According to DFT-PBEsol, a He interstitial defect in YbRh2Ge2 (space group #129) has a binding energy of a single interstitial He atom of -1.97 eV, a V(host + one He atom) − V(host) of 4.8 Å^3 and a Δμ_tot of the cell upon incorporation of a single He atom of 0.00 Bohr magnetons.
At the DFT-r2SCAN level, a He interstitial defect in monoclinic zirconium dioxide shows a binding energy of a single interstitial He atom of -1.22 eV, a V(host + one He atom) − V(host) of 2.5 Å^3 and a Δμ_tot of the cell upon incorporation of a single He atom of 0.00 Bohr magnetons.
According to DFT-r2SCAN, a He interstitial defect in Sc3Zr6C8 (space group #146) has a binding energy of a single interstitial He atom of -0.77 eV, a V(host + one He atom) − V(host) of 3.1 Å^3 and a Δμ_tot of the cell upon incorporation of a single He atom of -0.54 Bohr magnetons.
According to DFT-r2SCAN, interstitial He in Zr3SnN (space group Cmcm) has a binding energy of a single interstitial He atom of -2.75 eV, a V(host + one He atom) − V(host) of 6.6 Å^3 and a Δμ_tot of the cell upon incorporation of a single He atom of 0.00 Bohr magnetons.
At the DFT-r2SCAN level, a He interstitial defect in HfTi5C3 (space group #12) shows a binding energy of a single interstitial He atom of -2.17 eV, a V(host + one He atom) − V(host) of 2.4 Å^3 and a Δμ_tot of the cell upon incorporation of a single He atom of 0.00 Bohr magnetons.
According to DFT-r2SCAN, a He interstitial defect in Sc6Ni12IrPt3Si7 (space group #160) has a binding energy of a single interstitial He atom of -0.97 eV, a V(host + one He atom) − V(host) of 1.4 Å^3 and a Δμ_tot of the cell upon incorporation of a single He atom of 0.00 Bohr magnetons.
According to DFT-r2SCAN, interstitial He in RbHf4Ta2N9 (space group Cmcm) has a binding energy of a single interstitial He atom of -0.02 eV, a V(host + one He atom) − V(host) of 0.9 Å^3 and a Δμ_tot of the cell upon incorporation of a single He atom of 0.00 Bohr magnetons.
According to DFT-r2SCAN, interstitial He in Sc4Zr5C8 (space group P-1) has a binding energy of a single interstitial He atom of -0.53 eV, a V(host + one He atom) − V(host) of 1.8 Å^3 and a Δμ_tot of the cell upon incorporation of a single He atom of 0.00 Bohr magnetons.
At the DFT-r2SCAN level, interstitial He in LuTi5Pt5AuGe6 (space group Pmm2) shows a binding energy of a single interstitial He atom of -0.99 eV, a V(host + one He atom) − V(host) of 2.9 Å^3 and a Δμ_tot of the cell upon incorporation of a single He atom of 0.00 Bohr magnetons.
According to DFT-r2SCAN, a He interstitial defect in alpha-quartz-type gallium orthoarsenate has a binding energy of a single interstitial He atom of -0.56 eV, a V(host + one He atom) − V(host) of 11.5 Å^3 and a Δμ_tot of the cell upon incorporation of a single He atom of 0.00 Bohr magnetons.
At the DFT-r2SCAN level, interstitial He in Nb4AlC3 (space group P63/mmc) shows a binding energy of a single interstitial He atom of -3.31 eV, a V(host + one He atom) − V(host) of 6.0 Å^3 and a Δμ_tot of the cell upon incorporation of a single He atom of 0.00 Bohr magnetons.
At the DFT-r2SCAN level, a He interstitial defect in Zn2Zr7N10 (space group #12) shows a binding energy of a single interstitial He atom of -0.43 eV, a V(host + one He atom) − V(host) of 0.0 Å^3 and a Δμ_tot of the cell upon incorporation of a single He atom of 0.00 Bohr magnetons.
According to DFT-r2SCAN, interstitial He in ScTi8N11 (space group C2/m) has a binding energy of a single interstitial He atom of -0.93 eV, a V(host + one He atom) − V(host) of 2.1 Å^3 and a Δμ_tot of the cell upon incorporation of a single He atom of 0.00 Bohr magnetons.
According to DFT-r2SCAN, interstitial He in Ta6Ir2Pt5Sn7 (space group P1) (remark: in a cell of 20 atoms) has a binding energy of a single interstitial He atom of -0.65 eV and a V(host + one He atom) − V(host) of 2.2 Å^3.
At the DFT-r2SCAN level, a He interstitial defect in ScZr3N5 (space group #8) (remark: in a cell of 18 atoms) shows a binding energy of a single interstitial He atom of -0.69 eV and a V(host + one He atom) − V(host) of 1.8 Å^3.
At the DFT-r2SCAN level, a He interstitial defect in NaTi3ReRu2AlBi (space group #119) shows a binding energy of a single interstitial He atom of -0.60 eV, a V(host + one He atom) − V(host) of 9.0 Å^3 and a Δμ_tot of the cell upon incorporation of a single He atom of 0.00 Bohr magnetons.
At the DFT-r2SCAN level, a He interstitial defect in ε-titanium monoxide shows a binding energy of a single interstitial He atom of -3.26 eV, a V(host + one He atom) − V(host) of 5.4 Å^3 and a Δμ_tot of the cell upon incorporation of a single He atom of 1.74 Bohr magnetons.
According to DFT-r2SCAN, a He interstitial defect in Y2TeO6 (space group #136) has a binding energy of a single interstitial He atom of -0.54 eV, a V(host + one He atom) − V(host) of -20.7 Å^3 and a Δμ_tot of the cell upon incorporation of a single He atom of 0.00 Bohr magnetons.
At the DFT-r2SCAN level, a He interstitial defect in Zr8C2O (space group #12) shows a binding energy of a single interstitial He atom of -2.19 eV, a V(host + one He atom) − V(host) of 4.3 Å^3 and a Δμ_tot of the cell upon incorporation of a single He atom of 0.00 Bohr magnetons.
According to DFT-r2SCAN, a He interstitial defect in CeRhAuSi (space group #63) has a binding energy of a single interstitial He atom of -1.39 eV, a V(host + one He atom) − V(host) of 5.1 Å^3 and a Δμ_tot of the cell upon incorporation of a single He atom of 0.00 Bohr magnetons.
At the DFT-r2SCAN level, a He interstitial defect in NaTi6O12 (space group #12) shows a binding energy of a single interstitial He atom of -0.20 eV, a V(host + one He atom) − V(host) of 0.7 Å^3 and a Δμ_tot of the cell upon incorporation of a single He atom of 0.00 Bohr magnetons.
According to DFT-r2SCAN, interstitial He in USc6C6 (space group R-3) has a binding energy of a single interstitial He atom of -0.41 eV, a V(host + one He atom) − V(host) of 1.4 Å^3 and a Δμ_tot of the cell upon incorporation of a single He atom of 0.00 Bohr magnetons.
According to DFT-r2SCAN, a He interstitial defect in Ca2MnN2 (space group #12) has a binding energy of a single interstitial He atom of -1.10 eV, a V(host + one He atom) − V(host) of 5.5 Å^3 and a Δμ_tot of the cell upon incorporation of a single He atom of 0.00 Bohr magnetons.
According to DFT-r2SCAN, a He interstitial defect in Zr5Ge4 (space group #92) has a binding energy of a single interstitial He atom of -2.22 eV, a V(host + one He atom) − V(host) of 4.9 Å^3 and a Δμ_tot of the cell upon incorporation of a single He atom of 0.00 Bohr magnetons.